## NH<sub>2</sub> coadsorbed with acac on Ru(10-15) (acac preadsorbed at 1.8 nm⁻²), 1.69 nm² cell, acac: acetylacetonate
rev-vdW-DF2 results
net Bader charge of the adsorbate: -0.32 e
adsorption-induced work function change: 0.24 eV
highest-frequency harmonic mode of the adsorbate: 3429 1/cm

## the reaction HCOOH* → CHOH* + O* on Rh(211) precovered with 1.7 (Cp) per nm², 1.78 nm² cell
harmonic transition-state theory on r2SCAN+rVV10//rev-vdW-DF2 results
remark: the same calculation in rev-vdW-DF2 missed its lab check on clean surfaces' barriers; the barrier may be too high, as the path starts above the reactants' lowest state; the search may have missed a lower arrangement of the layer; any barrier to entering the layer is left out; the slab's lower magnetic state isn't used
base-10 logarithm of the reaction probability per incident gas molecule at 300 °C, if not blocked by the layer: -3.4

## hydroxylated wurtzite ZnO(10-10) with 3.0 terminal OH, 3.0 bridging OH and 3.0 H<sub>2</sub>O per nm², Zr atom (in Cl3Zr; bonded to 3 Cl, and to 3 O of the surface) of the adsorbed product of the step O-H* + ZrCl4 → O-ZrCl3* + HCl, θ = 0.75 nm⁻²
r2SCAN on r2SCAN+rVV10 geometries results
remark: the product may have lower forms; less sure, as electrons probably drifted into a level that the hole pulls down
Zr Bader charge (core-hole state, incl. hole charge): 2.52 e
adsorbate's uptake of Bader electrons in response to core ionisation (overstates the charge transfer): 0.50

## monoclinic gallium oxide, substitutional Mn on the Ga site (Mn<sub>Ga</sub>), defect density 1e20 cm⁻³, oct. Ga site, charge state 0, 2S = 4
HSE06 (partly with r2SCAN force constants) + T-matrix and Boltzmann transport results
remark: the same calculation in r2SCAN missed its lab check; leaves out scattering by the defect's spin or reorientation; the longest shear waves are probably too slow
mode-averaged phonon-defect scattering rate at ν = 1 THz: 0.30 ns⁻¹